DFT results

formula, symmetry, case, functional, remark, result
"hydroxylated monoclinic ZrO2(-111), with 4.5 bridging OH per nm², carrying the product of MoCl5 → MoCl4* + Cl*", -, "H2 adsorbed, cell footprint 1.33 nm², gas pressure set to 10 Pa", transition-state theory on optB88-vdW//r2SCAN+rVV10, not checked against measurements; the precursor's own reaction is doubtful; the reference surface relaxed to a lower form, "log10 θeq of the intact molecule at 250 °C, neglecting reactions -7.8"
SiO adsorbed on the Ir(111) surface, -, -, rev-vdW-DF2, -, nearest-neighbour Si_ads–Ir_surf distance 2.40 angstrom; length of the O–Si bond in the adsorbed state 1.54 angstrom
"lone Mo adatom on the Pd-alloyed W(110) surface, with Pd in 25% of top-layer sites", -, -, transition-state theory on r2SCAN+rVV10, not checked against measurements; the added element's arrangement is assumed, hopping rate per path in the easiest direction at 25 °C 4.5e-10 s⁻¹; hopping rate per path in the easiest direction at 100 °C 1.1e-05 s⁻¹; hopping rate per path in the easiest direction at 250 °C 1.2 s⁻¹; hopping rate per path in the easiest direction at 400 °C 690 s⁻¹
BN, F-43m, "antiphase boundary on (110), after sliding sideways from the ideal structure, under 3% compressive strain along the plane's normal, counting the work against that constant stress", r²SCAN, not checked against measurements, fault energy per unit area 6380 mJ/m²
hydroxylated α-cristobalite SiO₂(101) with 4.9 single silanols per nm², -, "reaction O-Hf(NEtMe)3* + NH3 → O-Hf(NH2)(NEtMe)2* + HNEtMe (co-reactant's ligand exchange; following O-H* + Hf(NEtMe)4 → O-Hf(NEtMe)3* + HNEtMe; the grafted Hf is bonded to one O and one OH of the surface), A = 1.63 nm² per surface cell", r2SCAN+rVV10, not checked against measurements, "E_ads before reaction (negative = bound) -0.79 eV; reaction energy from separated reactants to separated products, best site found -0.06 eV"
beta-Si₃N₄, -, "Ge–vacancy defect pair (GeSi–VN), 3-fold Si-coordinated N site, mean distance 1.74 Å, total magnetic moment 1 μB for q = -2 and 0 μB for q = -3, metastable configuration for q = -3", DD-r2SCAN, such values missed their lab check, "reorganization energy in charge state -2, from the optimized geometry of charge state -3 1.11 eV; SHR in charge state -2, from the geometry of charge state -3 25; effective phonon energy ħΩ in charge state -2, along the -2/-3 configuration coordinate 38 meV; reorganization energy in charge state -3, from the optimized geometry of charge state -2 1.02 eV; SHR in charge state -3, from the geometry of charge state -2 26; effective phonon energy ħΩ in charge state -3, along the -2/-3 configuration coordinate 33 meV"
Si(100)-(2×1):H with one H on each dimer atom, -, "etch step (*Si)2(*SiH)SiH + HF(g) → (*Si)2(*SiH)SiF + H2(g) (HF replacing H), surface area of 1.18 nm² per cell", ωB97M-V//r2SCAN+rVV10, r2SCAN+rVV10 missed its lab check on barriers, "E(TS) − E(adsorbed state) 1.50 eV; TS energy relative to separated reactants 1.29 eV; reverse barrier from the adsorbed products 2.30 eV; max_(i<j) (Ej − Ei) along the reaction path, including desorption 1.50 eV"
clean amorphous InGaZnO₄ surface, -, "surface O atom (bonded to H and 2 Ga; 0.4 Å below the adsorbate-free surface's top heavy atom) beside reacted EtSH (split into C2H5S (on Zn) and H (on O)), areal coverage of 0.86 per square nanometer", r2SCAN on r2SCAN+rVV10 geometries, "one small patch, and a learned potential made the glass; other products may be lower", "ground-state Bader charge of O -1.26 e; Bader charge on O in the core-hole state, including the charge of the hole -0.97 e"